Simulation summary

When PbHg$_{2}$S$_{3}$ (Cc) is calculated with PBE0 (remark: doubtful: it relaxed to a cell whose proportions differ from the given one's by over 8%), the calculated E$_{gap}$ is 2.56 eV.
When ordered Sr$_{0.5}$Ca$_{0.5}$Sb$_{2}$ (P$\bar{1}$) (under biaxial strain of +1% in the (001) plane) is calculated with HISS, the average volume per atom is 31.4 Å^3/atom.
When KAuSe (Cmcm) is calculated with HSE06@PBE, the calculated minimum direct energy gap is 2.985 eV.
When Cu2ZnSnSeTe3 (Cm) (+3% biaxial strain in the (001) plane, other dimensions held) is calculated with r²SCAN, the density of states N(E) averaged over approximately E$_{F}$ ± 0.2 eV is 0.074 states/eV per atom, the strain-induced change in total energy is 16.74 meV atom⁻¹ and the average in-plane stress (tensile positive) is 3.054 GPa.
When Mo4Si3Ge (C2/m) is calculated with PET-MAD-S 1.6 (machine-learned potential), the incompressibility is 191 GPa.
When InGaS3 (P63/mmc) is calculated with r²SCAN+D3(BJ), the formation energy from the elements is -0.72 eV/atom.
We ran r²SCAN+rVV10 on HfZr$_{2}$Se$_{3}$Te$_{3}$ (Cm) and found that its unit cell dimension a is 14.65 Å, its b is 3.865 Å, its unit-cell edge length c is 9.538 Å, its theoretical density is 6.335 g/cm³, its average nearest-neighbor distance ⟨d$_{NN}$⟩ is 2.744 Å and its ∠(a, c) of the conventional cell is 107.9 °.
We ran GGA-PBEsol on CaMg$_{2}$S$_{3}$ (C2/m) and found that its unit cell dimension a is 6.534 Å, its b is 3.773 Å, its unit-cell edge length c is 9.238 Å, its theoretical density is 2.696 g/cm³, its average nearest-neighbor distance ⟨d$_{NN}$⟩ is 2.640 Å and its mean interatomic distance between sulfur and its 6 nearest neighbouring atoms is 2.669 Å.